We ran r²SCAN ΔSCF on the nitrogen–scandium complex (N_i–Sc_Ga) in hexagonal GaN (charge -1, atom: Ga with 5 N at 1.96 to 2.17 Å, 2.2 Å from the defect) (remark: such values missed their lab check, which had only other elements) and found that its EB(Ga 2p) − EB(Ga 2p, perfect crystal) is -0.72 eV, its initial-state component of the gallium 2p XPS chemical shift, referenced to the defect-free host is -0.73 eV and its final-state relaxation contribution to the Ga 2p BE shift from the perfect-lattice value is 0.01 eV.

When an O atom (neighbours Ga at 1.84 Å (which has 4 O), Ga at 1.86 Å (4 O), Ga at 1.99 Å (4 O); H at 2.28 Å; 2.28 Å from the defect) at an O vacancy holding one H (charge +1; as H on metal; the missing O was bonded to 3 Ga; nearest metals Ga at 1.7 Å, Ga at 1.9 Å, Ga at 2.2 Å, In at 3.2 Å and Ga at 3.7 Å) in amorphous In-Ga mixed oxide with a molar In-to-Ga ratio of 1:2 is calculated with LAK ΔSCF on r²SCAN geometries (remark: not checked against measurements; a learned potential made the glass; includes a lasting rearrangement of the glass; without the cell's charged background, about 0.2 eV higher per unit of positive charge), the EB(O 1s) − ⟨EB(O 1s, defect-free film)⟩ is 0.56 eV.

We ran PBEsol ΔSCF on r²SCAN+rVV10 geometries on a C atom (bonded to 3 H and C; 2.7 Å above the adsorbate-free surface's top heavy atom) of intact adsorbed AlEt3 on pristine Co(0001) (coverage = 1.19/nm2) (remark: not checked against measurements; partly dissociated, with a bond stretched by over 18%; at best metastable, as a reacted form is lower) and found that its core-level C 1s binding-energy shift (relative to C bonded to 3 H and C in gaseous AlEt3, after adding the adsorbate-free surface's work function) is -0.96 eV.

We ran PBE0-D3(BJ)//ωB97X-D3(BJ) on the gas-phase ligand exchange Rh(EtCp)(cod) + Al(CH3)3 → Rh(CH3)(cod) + Al(EtCp)(CH3)2 (cod: 1,5-cyclooctadiene) (remark: not checked against measurements) and found that its TS enthalpy at 298 K relative to separated reactants (singlet pathway, step 1 of 2) is 71.9 kJ/mol.

When an O vacancy near the interface of orthorhombic HfO2(100) on amorphous SiO2 (1.9 Å into the amorphous SiO2 from interface 1, total charge 0, reaction: Si-Si + H2 → Si-H + H-Si) is calculated with RPBE + transition-state theory with a kT/h prefactor (remark: one path at one site in one model; may include a change elsewhere in the stack; the products have a lower arrangement; not checked against measurements), the log10 kr (s⁻¹, ZPE-corrected, T = 125 °C) is -8.2 and the log10 kr (s⁻¹, ZPE-corrected, T = 400 °C) is 0.7.

We ran HSE06 on r²SCAN geometries on 4H-SiC:S (P63mc, 1.56% of C sites, [S] = 7.6×10²⁰ cm⁻³) (supercell with periodic neutral dopants, hexagonal site, 4 nearest-neighbour Si, lattice vectors of the undoped host (r2SCAN), site symmetry m, scalar-relativistic (no SOC)) (remark: not checked against measurements; another form is close in energy, and other methods may prefer it; other states lie between the host-like edges) and found that its theoretical doped-minus-undoped band gap difference using the host-like band edges is -0.015 eV and its theoretical gap between occupied and unoccupied bands of the doped supercell at the sampled k-points is 0.657 eV.

We ran harmonic transition-state theory on rev-vdW-DF2 on cyclo[CCCHCHCCHCHCH]* → CHCHCCCHCHCCH* on Rh(100) (remark: this method missed its lab check on barriers) and found that its log₁₀ of the forward rate constant kf (s⁻¹) at 200 °C is 5.2, its log₁₀ of the forward rate constant kf (s⁻¹) at 300 °C is 6.7, its log₁₀ of the forward rate constant kf (s⁻¹) at 400 °C is 7.8 and its log10 of the reverse rate coefficient in s⁻¹ at 300 °C is -4.2.

We ran HSE06 ΔSCF on r²SCAN+rVV10 geometries on a C atom (in CF2; bonded to 2 F, and to Cl and Si of the surface) of reacted CF2 (turned into CClF2 (with Cl from the slab, on Si)) on chlorine-passivated Si(111) surface with one Cl per outermost Si atom (coverage = 0.87/nm2) (remark: other products may be lower) and found that its C 1s core-level binding energy (CLBE, from the surface's pre-adsorption vacuum level, aligned to one measured peak) is 295.10 eV.

We ran HSE06 ΔSCF on r²SCAN geometries on the germanium–boron complex (Ge_Si–B_Si) in 4H-SiC (4H polytype, charge -1, on the Si site with 4 C at 1.89 to 1.90 Å, atom: Ge with 4 C at 1.96 to 1.98 Å, part of the defect) (remark: such values missed their lab check) and found that its Ge 2p core-level shift with respect to Ge_Si in the 0 charge state is -0.51 eV.

When a single Ni adatom on Cu(110) under 1.5% of biaxial compression is calculated with transition-state theory on PBEsol with r²SCAN+rVV10's prefactor (remark: not checked against measurements), the Γ_hop per path in the second easiest direction at 25 °C is 1.2e-18 s⁻¹, the Γ_hop per path in the second easiest direction at 100 °C is 1.7e-12 s⁻¹, the Γ_hop per path in the second easiest direction at 250 °C is 1.7e-05 s⁻¹ and the Γ_hop per path in the second easiest direction at 400 °C is 0.14 s⁻¹.

We ran ωB97M-V//r²SCAN+rVV10 on the etch step (*O)2Si(OH)2 + HF(g) + NH3(g) → (*O)2SiF(OH) + H2O(g) + NH3(g) (HF replacing OH, with NH3 as the proton's relay) on amorphous SiO2 with 4.1 OH per nm² (at a site where one Si atom starts bonded to O at 1.60, O at 1.63, O at 1.64, O at 1.64 Å, 1.45 nm² cell) (remark: not checked against measurements; a proton is already shared or passed in the adsorbed state; one patch of a glass that a learned potential made; one site of one small amorphous model; the surface is metastable, as it has a lower form) and found that its total binding energy of the two co-adsorbed molecules before reaction (negative if bound) is -1.62 eV.

We ran HSE06 ΔSCF on r²SCAN+rVV10 geometries on a Mg atom (bonded to 7 C, and to As of the surface) of intact adsorbed MgCp2 on bare GaAs(110) (coverage 0.74 per nm²) (remark: its lab check passed, but had no case like this; partly dissociated, with a bond stretched by over 18%; its calibration, in a metal, may not carry over) and found that its Mg 2p3/2 core-level binding energy (CLBE, from the surface's pre-adsorption vacuum level, aligned to one measured peak) is 55.64 eV.